r2SCAN shifted to the HSE06 gap gives MgSeO4 (Cmce, orthorhombic) a n(0) of 1.74, an electronic part of the relative permittivity (ε_el) of 3.02, a refractive index at 589 nm of 1.76, an optical birefringence (λ → ∞) of 0.100, a Δn at 589 nm of 0.105 and an Abbe number of 54.

DFT-r2SCAN predicts that LaCuZn (P-6m2) has a reflectance (λ = 450 nm) of 47 %, a reflectance (λ = 550 nm) of 66 %, a reflectance (λ = 633 nm) of 72 % and a reflectance (λ = 650 nm) of 74 %.

DFT-r2SCAN predicts that Pd4Ho3Ge4 (Immm, orthorhombic) has a density of states at the Fermi energy of 0.57 per eV per atom.

DFT-r2SCAN predicts that MgSc2S (R-3m, rhombohedral) has an Im ε_inter at ħω = 3 eV of 6.9 and an Im ε_inter at ħω = 5 eV of 5.1.